Task: estimate the GGA-PBE result for cubic perovskite yttrium orthoaluminate (at p = 5 GPa).
Answer: hole effective mass mh* harmonically averaged over directions 0.737 m0

Task: estimate the GGA-PBE result for MgCdSn2O6 in R3.
Answer: hole effective mass mh* harmonically averaged over directions 2.366 m0, polycrystalline shear modulus in the Voigt-Reuss-Hill approximation 56.50 GPa, E_Hill 148.3 GPa, elastic stiffness coefficient c11 256.0 GPa and elastic stiffness coefficient c12 119.5 GPa

Task: estimate the GGA-PBE result for Sr2SeCl2 in Ibam (remark: doubtful).
Answer: hole effective mass mh* harmonically averaged over directions 4.610 m0

Task: estimate the PBE+D3(BJ) result for ordered HfS0.25Se1.75 in Cm ((100) in-plane biaxial strain of +1.2%).
Answer: hole effective mass mh* harmonically averaged over directions 0.426 m0, strain energy per atom 2.459 meV per atom and mean biaxial stress (tension positive) 1.642 GPa

Q: What does GGA-PBEsol give for a two-dimensional (2D) nanosheet of PbSnS2?
A: The hole effective mass mh* harmonically averaged over directions is 0.363 m0.

Q: What does GGA-PBE give for ordered AlP0.25As0.75 in Cm (keeping the Ga4PAs3 lattice)?
A: The hole effective mass mh* harmonically averaged over directions is 0.254 m0.

Q: What does AM05 give for InAl2N3 in P63mc?
A: The hole effective mass mh* harmonically averaged over directions is 0.739 m0.

Task: estimate the GGA-PBE result for SnPbHf2O6 in Amm2.
Answer: hole effective mass mh* harmonically averaged over directions 0.567 m0

Q: What does GGA-PBE give for LaLuAl2O6 in R32 (+3% biaxial strain in the (0001) plane)?
A: The hole effective mass mh* harmonically averaged over directions is 0.913 m0 and the mean biaxial stress (tension positive) is 12.31 GPa.

Task: estimate the LDA result for ordered Ge0.5Si0.5O2 in P21 ((001) in-plane biaxial strain of +2%).
Answer: hole effective mass mh* harmonically averaged over directions 2.622 m0, strain energy per atom 0.854 meV per atom and mean biaxial stress (tension positive) 0.859 GPa

Task: estimate the r2SCAN+D3(BJ) result for In2SeS in P-6m2.
Answer: hole effective mass mh* harmonically averaged over directions 0.244 m0

Task: estimate the GGA-PBEsol result for wurtzite aluminum antimonide in P63mc ((0001) in-plane biaxial strain of -4.5%).
Answer: hole effective mass mh* harmonically averaged over directions 0.222 m0, strain energy per atom 47.50 meV per atom and mean biaxial stress (tension positive) -6.049 GPa
As measured, unstrained AlSb (F-43m) has a hole mass of 0.4 m_e.

Task: estimate the GGA-PBEsol result for Pb3Si3N8 in R3 (remark: doubtful: the gap is so narrow that the bands may be inverted).
Answer: hole effective mass mh* harmonically averaged over directions 1.328 m0

Q: What does GGA-PBE give for In2Ge2O7 in Fd-3m (-1% biaxial strain in the (110) plane) (remark: doubtful)?
A: The hole effective mass mh* harmonically averaged over directions is 1.803 m0.

Task: estimate the r2SCAN+rVV10 result for Hg2CrO4 in C2/c (keeping the Hg2MoO4 lattice).
Answer: hole effective mass mh* harmonically averaged over directions 0.589 m0

Q: What does GGA-PBE give for Hf2TiO6 in Immm (remark: doubtful)?
A: The hole effective mass mh* harmonically averaged over directions is 0.676 m0.

Task: estimate the GGA-PBE result for BaPbSn2O6 in Amm2 ((001) in-plane biaxial strain of +3%) (remark: doubtful: the gap is so narrow that the bands may be inverted).
Answer: hole effective mass mh* harmonically averaged over directions 1.549 m0

Q: What does revTPSS give for In2GaAlO6 in Cm (remark: doubtful)?
A: The hole effective mass mh* harmonically averaged over directions is 3.735 m0.

Task: estimate the revPBE+D3(BJ) result for monoclinic cesium dihydrogen phosphate in P21/m (under biaxial strain of +1.5% in the (001) plane, other dimensions fixed) (remark: doubtful).
Answer: hole effective mass mh* harmonically averaged over directions 5.958 m0

Q: What does optB88-vdW give for scheelite strontium tungstate (uniaxially strained by +3.6% along [001], zero transverse strain)?
A: The hole effective mass mh* harmonically averaged over directions is 2.530 m0.

Task: estimate the optB88-vdW result for ilmenite-type calcium stannate (remark: doubtful).
Answer: hole effective mass mh* harmonically averaged over directions 2.306 m0

Q: What does LDA give for Cd2ZnS3 in I-4m2?
A: The hole effective mass mh* harmonically averaged over directions is 0.308 m0.

Task: estimate the RPBE result for Ga5AlN6 in Cm (+1.5% biaxial strain in the (100) plane).
Answer: hole effective mass mh* harmonically averaged over directions 0.434 m0, strain energy per atom 5.555 meV per atom and mean biaxial stress (tension positive) 4.896 GPa

Q: What does rev-vdW-DF2 give for ordered WSe0.5Te1.5 in P3m1?
A: The hole effective mass mh* harmonically averaged over directions is 1.318 m0.

Task: estimate the GGA-PBEsol result for InAl2Sb3 in P3m1 (at p = 3 GPa).
Answer: hole effective mass mh* harmonically averaged over directions 0.146 m0

Task: estimate the GGA-PBE result for monoclinic WO3 in P21/c (+5.4% shear strain between [100] and [010]) (remark: doubtful).
Answer: hole effective mass mh* harmonically averaged over directions 1.714 m0

Q: What does vdW-DF give for cotunnite-type SnCl2 in Pnma (+4.5% biaxial strain in the (100) plane, other dimensions held)?
A: The hole effective mass mh* harmonically averaged over directions is 1.964 m0, the strain energy per atom is 13.93 meV per atom and the mean biaxial stress (tension positive) is 1.487 GPa.

Q: What does PBE+D3(BJ) give for ordered MoS0.25Se1.75 in Cm (+0.8% [010] uniaxial strain)?
A: The hole effective mass mh* harmonically averaged over directions is 0.880 m0, the strain energy per atom is 0.618 meV per atom and the tension-positive uniaxial stress is 1.385 GPa.

Task: estimate the rev-vdW-DF2 result for MoSeTe in P-6m2 (remark: doubtful: the gap is so narrow that the bands may be inverted).
Answer: hole effective mass mh* harmonically averaged over directions 1.001 m0

Q: What does GGA-PBEsol give for Cs4Au6S5 in P31m?
A: The hole effective mass mh* harmonically averaged over directions is 2.901 m0.

Task: estimate the GGA-PBE result for a two-dimensional (2D) nanosheet of W3S5Se (uniaxially strained by +2.25% along a shortest lattice vector).
Answer: hole effective mass mh* harmonically averaged over directions 2.065 m0

Task: estimate the revPBE result for zinc silicon nitride (ZnSiN2) in P3m1.
Answer: hole effective mass mh* harmonically averaged over directions 0.613 m0